Formula & Space group & Method & Density of electronic states g(E) within roughly 0.2 eV on either side of the Fermi level [states/eV per atom] & ⟨v_F⟩ [10⁵ m/s] \\
\hline
ScTiIr2 & P4/mmm & DFT (r2SCAN) & 0.547 & 4.184 \\